Task: estimate the RPBE//r2SCAN+rVV10 result for the reaction O-H* + O-Zr(OH)3* → (O)2Zr(OH)2* + H2O (condensation; following O-H* + ZrCl4 → O-ZrCl3* + HCl and then O-ZrCl3* + H2O → O-ZrCl2(OH)* + HCl and then O-ZrCl2(OH)* + H2O → O-ZrCl(OH)2* + HCl and then O-ZrCl(OH)2* + H2O → O-Zr(OH)3* + HCl; the grafted Zr is bonded to one O and two OH of the surface) on hydroxylated α-Al2O3(0001) slab carrying 15.3 bridging OH groups per square nanometre (calculated in a cell of 1.37 square nanometers) (remark: not checked against measurements).
Answer: energy barrier 0.75 eV, Ea,rev (from adsorbed products) 0.41 eV and overall activation energy (maximum energy increase from any state to any later state, including desorption) 0.81 eV

Q: What does r2SCAN with semicore states give for an O atom (bonded to 2 Ga and 1 Zn at 1.84 to 2.09 Å) in non-crystalline Ga-Zn oxide of metal composition Ga:Zn = 2:1 (quenched sample no. 4, free of defects) (remark: such values missed their lab check; a learned potential made the glass)?
A: The C_Q(¹⁷O) is 5.75 MHz.

Task: estimate the r2SCAN with a full core hole result for the O atom (of those within 4 Å) whose 1s level changes most at an O vacancy (charge 0) in non-crystalline In-Ga oxide of metal composition In:Ga = 1:2 (remark: such values missed their lab check; a learned potential made the glass; some sites may ionize in a larger cell; some sites include a lasting rearrangement of the glass).
Answer: defect-induced shift of the O K-edge XAS onset for the same atom (highest of 33 sites) 0.63 eV, variability (1 SD) of the O K-edge absorption threshold shift across 33 sites 0.36 eV, O K-edge XAS onset shift versus the same atom in the defect-free cell, averaged over 4 sites with 3 Ga neighbours -0.14 eV, chemical shift of the O K-edge NEXAFS onset from the same atom's defect-free value, mean across the 9 sites with 2 In and 1 Ga in the first coordination shell -0.39 eV, chemical shift of the O K-edge NEXAFS onset from the same atom's defect-free value, mean across the 3 sites with 2 In and 2 Ga in the first coordination shell -0.01 eV and chemical shift of the O K-edge NEXAFS onset from the same atom's defect-free value, mean across the 14 sites with 1 In and 2 Ga in the first coordination shell -0.20 eV

Task: estimate the transition-state theory on PBEsol with r2SCAN+rVV10's prefactor result for Ir_1 on monolayer MoSe2 (remark: the same calculation in r2SCAN+rVV10 missed its lab check on barriers).
Answer: single-path hopping rate in the most favourable direction at 25 °C 5.7e-09 s⁻¹, single-path hopping rate in the most favourable direction at 100 °C 0.00010 s⁻¹, single-path hopping rate in the most favourable direction at 250 °C 7.3 s⁻¹ and single-path hopping rate in the most favourable direction at 400 °C 3600 s⁻¹

Q: What does r2SCAN ΔSCF give for Al on Zr's site next to C on O's site in monoclinic ZrO2 (P21/c) (charge +3, on the O site with 3 Zr at 2.05 to 2.16 Å, atom: C with 2 O at 1.27 to 1.32 Å and 1 Al at 1.94 Å, part of the defect) (remark: such values missed their lab check; less sure, as charge may have moved towards the hole)?
A: The C 1s core-level shift with respect to the carbon interstitial in the +4 charge state is -3.46 eV and the final-state screening term in ΔEB(C 1s) relative to C_i(q = +4) is -0.15 eV.

Q: What does hybrid DFT (HSE06) give for a Tc atom occupying a Ga lattice site in GaP (in its lowest form at each charge) (remark: it may have changed its form; not checked against measurements)?
A: The ε(0/-1) − E_VBM for the lowest-energy orientation under [110] uniaxial stress at +1% strain is 1.678 eV.

Task: estimate the HISS result for B at an interstitial site (B_i) in C (carbon) (Fd-3m) (total spin moment of 0 μB in the -1 charge state and 1 μB in the -2 charge state, with a metastable structure in the -1 charge state) (remark: the same atoms are lower as another defect; a lower electronic state was found; such values missed their lab check).
Answer: classical (Franck-Condon) emission energy for radiative electron capture at charge -1 0.41 eV, vertical electron photoionization energy of the defect in charge state -2 1.10 eV, vertical emission energy for recombination of a valence band hole with the defect in charge state -2 4.92 eV and vertical photoionization energy for hole emission from charge state -1 5.61 eV

Task: estimate the TASK on r2SCAN geometries result for anatase TiO2 (I41/amd) with Ce on 1.56% of the Ti sites (4.6×10²⁰ cm⁻³) (periodic array of neutral dopants, at the undoped r2SCAN lattice, no spin-orbit coupling) (remark: not checked against measurements).
Answer: dopant-induced VB edge shift (host-core reference) -0.004 eV, valence-band-edge spectral weight after doping 97 %, Ce-projected weight of the valence-band edge 0.9 %, dopant-induced CB edge shift (host-core reference) 0.021 eV, remaining spectral weight at the bottom of the conduction band 97 % and projection of the CBM state onto Ce 0.1 %

Q: What does DD-r2SCAN give for F at an interstitial site paired with a P atom occupying a N lattice site (F_i–P_N) in α-gallium nitride (total magnetic moment 1 μB for q = 0 and 0 μB for q = -1) (remark: one charge is never the lowest (negative U))?
A: The mass-weighted displacement ΔQ between charge states 0 and -1 is 2.13 amu^½ Å and the ΔR_max between charge states 0 and -1 is 0.21 Å.

Task: estimate the ωB97M-V/SMD//B3LYP-D4 result for the aqueous cleavage of the Zr-N bond of ZrF3-NH2 (a cluster model of the oxidised surface of a nitride of Zr) by HF2⁻ (3 further explicit waters, etchant at 1 mol/L, a path on which the metal first binds the new group) (remark: this method missed its lab check; the metal has fewer neighbors than in many solids, so may react far more easily than its film; the metal may hold too few waters; ωB97M-V's barriers on metals are below measured ones).
Answer: Gibbs free energy of activation ΔG‡ at 25 °C for the greatest climb from the reactants or any previously reached minimum 42.8 kJ mol⁻¹ and log₁₀(k_TST/s⁻¹) per bond (25 °C, [etchant] = 1 M) 5.3

Task: estimate the r2SCAN+rVV10 result for the Mo/o-HfO2/Mo stack in short circuit ((001)-oriented Pca2_1 film, (110)-oriented metal) (8 cation planes thick, bcc Mo strained to fit the film, abrupt single-domain model, polarization counted from cubic fluorite, with 1 O added for each outermost cation at its top interface, polarized away from the top interface) (remark: not checked against measurements; an energy is sensitive to the k-mesh; includes any change in the interface's reconstruction).
Answer: energy relative to the stoichiometric interface (O2 reference at 0 K, uncorrected) -4.06 eV per O added

Q: What does DFT (r2SCAN) give for a Si-on-N antisite paired with a B atom occupying a Si lattice site (SiN–BSi) in beta-silicon nitride (nitrogen site having 3 silicon neighbours, mean distance 1.73 Å, excess of spin-up over spin-down worth 0 μB at charge +2 and 1 μB at charge +1) (remark: from an extrapolated curve; such barriers missed their lab check, and real ones can be far lower)?
A: The classical electron capture barrier at charge +2 from the configuration coordinate diagram is 2.05 eV.

Task: estimate the r2SCAN with HSE06 band edges result for Mn at an interstitial site (Mn_i) in hexagonal lanthanum oxide (under the most favourable growth conditions for the dopant, Δμ_Mn = 0 eV relative to the elemental phase) (remark: a lower state may be missing; not checked against measurements).
Answer: defect formation energy of the -3 charge state for EF at the valence band edge 18.81 eV, defect formation energy of the -4 charge state for EF at the valence band edge 23.29 eV, defect formation energy of the -5 charge state for EF at the valence band edge 28.29 eV and formation energy with the Fermi level at midgap 1.73 eV

Q: What does r2SCAN on HSE06 geometries give for an O vacancy paired with an Ag atom occupying a Zn lattice site (VO–AgZn) in B4 zinc oxide (charge 0, spin 1/2, about Cs symmetry, nucleus: Zn with 3 O at 1.94 to 1.95 Å, 2.77 Å from the atom with the most spin, mean of 2 alike) (remark: this charge is never the stable one; the isotropic part lacks core polarization)?
A: The ⁶⁷Zn isotropic hyperfine interaction A_iso is 63.6 MHz and the Zn-67 anisotropic HFCC A_dip (A∥ = A_iso + 2A_dip) is 6.17 MHz.

Task: estimate the harmonic transition-state theory on optB88-vdW//rev-vdW-DF2 result for the reaction Ir(MeCp)(cod)* → Ir(cyclo[CCH2CH2CHCHCH2CH2CH])(MeCp)* + H* on Ir(111) precovered with 3.7 N per nm² (1.61 nm² cell, cod: 1,5-cyclooctadiene) (remark: the same calculation in rev-vdW-DF2 missed its lab check on clean surfaces' barriers).
Answer: base-10 logarithm of the forward reaction rate constant in s⁻¹ at 200 °C 7.4, base-10 logarithm of the forward reaction rate constant in s⁻¹ at 300 °C 8.4 and base-10 logarithm of the forward reaction rate constant in s⁻¹ at 400 °C 9.1

Task: estimate the transition-state theory with Eckart tunneling on ωB97M-V//ωB97X-D3(BJ) result for the gas-phase formation of CoClI and SiH2ClI from CoCl2 and SiH2I2 via ligand exchange (remark: not checked against measurements).
Answer: log10(k∞/k_coll) at 100 °C -6.9, log10(k∞/k_coll) at 200 °C -6.5, log10(k∞/k_coll) at 300 °C -6.1 and log10(k∞/k_coll) at 400 °C -5.9

Task: estimate the optB88-vdW//rev-vdW-DF2 result for the reaction RuCp2* → Ru(cyclo[CCHCHCHCH])(Cp)* + H* on Al-terminated RuAl(100) precovered with 14.9 Al per nm² (1.61 nm² of surface per periodic cell) (remark: the same calculation in rev-vdW-DF2 missed its lab check on clean surfaces' barriers; the layer is metastable; DFT didn't follow the whole path).
Answer: ETS relative to the gas-phase reactant 0.23 eV

Task: estimate the hybrid DFT (HSE06) result for a W atom occupying an Al lattice site (WAl) in wurtzite aluminum nitride (P63mc) (charge -1, spin 2, about Cs symmetry, nucleus: N with 3 Al at 1.85 to 1.87 Å and 1 W at 2.09 Å, 2.09 Å from the atom with the most spin) (remark: sensitive to the k-mesh).
Answer: isotropic part of the nitrogen-14 hyperfine tensor -0.52 MHz, dipolar hyperfine coupling T of ¹⁴N (A∥ = A_iso + 2T) -0.85 MHz, ¹⁴N nuclear quadrupole coupling constant 0.70 MHz, quadrupolar asymmetry parameter ηQ 0.22, ∫(ρ↑ − ρ↓) dV over the atom's Voronoi cell 0.155 electrons and atomic p spin population ρp (PAW sphere) 0.031 electrons

Q: What does PBEsol on r2SCAN+rVV10 geometries give for a proton bound to O at the 180° domain wall on (110) in polar orthorhombic (Pca21) Hf0.5Zr0.5O2 (with the tetragonal pattern reversed and the polar layers in register, cations ordered in planes that alternate along c, charge +1, defect at (0.25, 0.75, 0.25) of the non-polar parent's cell, 3-fold O site, one defect per 74 Å² of wall) (remark: not checked against measurements; uncorrected for its images' field, which can attract the wall)?
A: The trapping energy of the defect at the domain wall, positive if attractive is 0.142 eV and the unsigned energy difference of the defect between the two domains is 0.000 eV.

Q: What does PBE0-D3(BJ) on r2SCAN+rVV10 geometries give for one N2 molecule in Zr2Al2O7 with an amorphous structure (at one cell's bottleneck, in a ring of 3 Al, 2 Zr and 5 O atoms, centred 0.52 Å from the nearest atom of the undisturbed glass, closest contact N to O 2.16 Å) (remark: not checked against measurements; a learned potential made the glass; bonds of the glass change; for the intact gas, which may also react with the glass)?
A: The gas permeation barrier, taken as the maximum insertion energy along the easiest path through the glass with respect to the free gas is 4.15 eV and the migration energy Em (deepest site to the peak of the lowest-barrier path across the glass) is 3.18 eV.

Q: What does harmonic transition-state theory on rev-vdW-DF2 give for the reaction SiHCl3* → SiHCl2* + Cl* on Si-terminated TaSi2(10-12) precovered with 17.7 Ta per nm² (1.53 nm² cell) (remark: this method missed its lab check on clean surfaces' barriers; an adsorbed state may be short-lived; it may split as it lands; the layer has a lower arrangement that the search missed; the saddle is mainly another motion than the bond's breaking; further bonds break past the saddle)?
A: The base-10 logarithm of the forward reaction rate constant in s⁻¹ at 200 °C is 12.7, the base-10 logarithm of the forward reaction rate constant in s⁻¹ at 300 °C is 12.7 and the base-10 logarithm of the forward reaction rate constant in s⁻¹ at 400 °C is 12.8.

Task: estimate the hybrid DFT (HSE06) result for polar orthorhombic ZrO2 (space group Pca2_1) with 6.25% of the cations replaced by Ba and 12.5% by Nb (unstressed, disorder represented by a single Zr26Nb4Ba2O64 quasirandom cell) (remark: not checked against measurements).
Answer: computed band gap (counting any defect levels) 4.19 eV

Task: estimate the DFT (r2SCAN) result for diffusion of the Hf_Sn-V_Sn complex in cassiterite (tin dioxide) (path: the lowest for long-range travel along one line, charge -4) (remark: depends on the cell's size; not checked against measurements).
Answer: diffusion barrier at -1.5% volume change under isotropic (hydrostatic) strain 3.527 eV, diffusion barrier at +1.5% volume change under isotropic (hydrostatic) strain 3.506 eV, Em at -2% biaxial (001) in-plane strain 3.502 eV, Em at +2% biaxial (001) in-plane strain 3.375 eV, migration energy at -1% strain under uniaxial stress along [100], most favorable orientation 3.449 eV and migration energy at +1% strain under uniaxial stress along [100], most favorable orientation 3.442 eV

Task: estimate the detailed balance with unit sticking on optB88-vdW//rev-vdW-DF2 result for the cyclic adsorbate C(CH3)(SiH3)CHCHCHCH on the Si termination of HfSi(210) (lattice constants a > c > b) (remark: the same calculation in rev-vdW-DF2 missed its lab check on binding energies).
Answer: log10 of the thermal desorption rate constant k_des in s⁻¹ at 200 °C -1.6, log10 of the thermal desorption rate constant k_des in s⁻¹ at 300 °C 1.9 and log10 of the thermal desorption rate constant k_des in s⁻¹ at 400 °C 4.3